Computed values

the gas-phase ion-pair formation e⁻ + Al(iPr)Cl → AlCl⁻ + iPr⁺ + e⁻ was studied in PBE0-D3(BJ)//ωB97X-D3(BJ) (remark: not checked against measurements), where its 0 K thermochemical threshold energy equals 8.22 eV.
the gas-phase dissociative ionization e⁻ + PH(NHMe)2 → P(NHMe)2 + H⁺ + 2 e⁻ was studied in B2GP-PLYP-D3(BJ)//ωB97X-D3(BJ) (remark: not checked against measurements), where its 0 K thermochemical threshold energy equals 16.78 eV.
Within PBE0-D3(BJ)//ωB97X-D3(BJ), the gas-phase dissociative electron attachment e⁻ + SiCl(OMe)2 → Si(OMe)2 + Cl⁻ (remark: not checked against measurements) is found to have a 0 K thermochemical threshold energy of -0.63 eV.
the S⁺ + Zr + 2e⁻ channel in the electron ionization of gas-phase ZrS was studied in r2SCAN-D4//ωB97X-D3(BJ) (remark: not checked against measurements; a ground state's spin is unsure; an atom's spin-orbit lowering may be too small), where its 0 K thermochemical threshold energy equals 16.23 eV.
the gas-phase dissociative electron attachment e⁻ + disilazane → SiH3NH⁻ + SiH3 was studied in ωB97M-V//ωB97X-D3(BJ) (remark: not checked against measurements), where its 0 K thermochemical threshold energy equals 2.67 eV.
the gas-phase dissociative ionization e⁻ + MoO2Cl(NEt2) → MoO2(NEt2)⁺ + Cl + 2 e⁻ was studied in PBE0-D3(BJ)//ωB97X-D3(BJ) (remark: not checked against measurements), where its 0 K thermochemical threshold energy equals 12.14 eV.
Within PBE0-D3(BJ)//ωB97X-D3(BJ), the gas-phase dissociative electron attachment e⁻ + BFBr2 → BBr2 + F⁻ (remark: not checked against measurements) is found to have a 0 K thermochemical threshold energy of 3.62 eV.
the electron-induced dipolar dissociation of gaseous Al(GeH₃)Cl₂ into Cl⁻ and Al(GeH₃)Cl⁺ was studied in PBE0-D3(BJ)//ωB97X-D3(BJ) (remark: not checked against measurements), where its 0 K thermochemical threshold energy equals 8.21 eV.
Within PBE0-D3(BJ)//ωB97X-D3(BJ), the gas-phase dissociative electron attachment e⁻ + PbOCl → PbCl⁻ + O (remark: not checked against measurements) is found to have a 0 K thermochemical threshold energy of 1.39 eV.
the Ru(CO)₄⁺ + F + 2e⁻ channel in electron ionization of gaseous RuF(CO)₄ was studied in B2GP-PLYP-D3(BJ)//ωB97X-D3(BJ) (remark: not checked against measurements), where its 0 K thermochemical threshold energy equals 10.99 eV.
the gas-phase ion-pair formation e⁻ + AlMe2(nBu) → AlMe2⁻ + nBu⁺ (rearranged) + e⁻ was studied in r2SCAN-D4//ωB97X-D3(BJ) (remark: not checked against measurements), where its 0 K thermochemical threshold energy equals 9.44 eV.
the gas-phase dissociative electron attachment e⁻ + Zn(NHMe)2 → Zn(NHMe)⁻ + NHMe was studied in B2GP-PLYP-D3(BJ)//ωB97X-D3(BJ) (remark: not checked against measurements), where its 0 K thermochemical threshold energy equals 2.05 eV.